Simulation summary

Q: What does r2SCAN give for the (01-11) surface of PbLa2F2 (space group P-3m1)?
A: The workfunction is 3.1 eV.

Q: What does r2SCAN give for La2YGaO6 (space group Cmc2_1)?
A: The average volume per atom is 15 Å^3/atom.

Task: estimate the r2SCAN+rVV10 result for CaPd2Ge2 (space group I4/mmm).
Answer: average volume per atom 19 Å^3/atom

Task: estimate the PBEsol result for PdAl12 (space group Cmmm) (compare: mixture).
Answer: electronic band gap from the PBE functional revised for solids (PBEsol) 0.00 eV

Task: estimate the DFT code (rVV10) result for TON-type SiGeO4 with 6 CH2 bridges.
Answer: bulk modulus B (isotropic strain) 25.4 GPa, εs 4.57 and ρ_calc 2.45 g/cm³

Q: What does PBEsol give for BaPdAg (space group P63/mmc)?
A: The crystal density is 7.36 g/cm³ and the D(EF) is 0.37 per eV per atom.

Q: What does r2SCAN give for Na3VOS3 (space group R3m)?
A: The crystal density is 2.42 g/cm³, the decomposition energy (negative if stable) is 54 meV per atom and the E_coh is 3.97 eV per atom.

Q: What does r2SCAN give for Ba2PtO (space group P6_3/mmc)?
A: The crystal density is 7.68 g/cm³, the decomposition energy (negative if stable) is 163 meV per atom and the E_coh is 4.81 eV per atom.

Q: What does r2SCAN+rVV10 give for the Sr2ThC6 (11-3) surface (space group P-1)?
A: The workfunction is 2.2 eV.

Q: What does r2SCAN give for RbNdO2 (space group R-3m)?
A: The formation energy per atom is -2.8 eV per atom.

Q: What does r2SCAN give for Ir3Zn (space group P-6m2)?
A: The average volume per atom is 14 Å^3/atom.

Q: What does r2SCAN give for metaarsenous acid (space group Cmm2)?
A: The average volume per atom is 13 Å^3/atom.

Q: What does HSE06 give for sodium yttrium sulfide (space group R-3m)?
A: The theoretical direct band gap is 4.17 eV.

Task: estimate the r2SCAN+rVV10, against HSE06's band edges result for a P substitutional on S (P_S) in Zn2GeS4 (space group I-4).
Answer: donor CTL below the CB minimum 2.19 eV, dopant's acceptor transition level relative to the VBM 1.48 eV and energy separation between the deepest defect level and the nearest band edge 1.48 eV

Task: estimate the r2SCAN result for interstitial H (H_i) in UIrSi3 (space group I4mm).
Answer: binding energy of a single interstitial H atom -0.62 eV, change in cell volume induced by one extra hydrogen atom 4.3 Å³ and Δμ_tot of the cell upon incorporation of a single H atom 0.05 μ_B

Task: estimate the HSE06 result for AuBO3 (space group R-3).
Answer: theoretical direct band gap 2.20 eV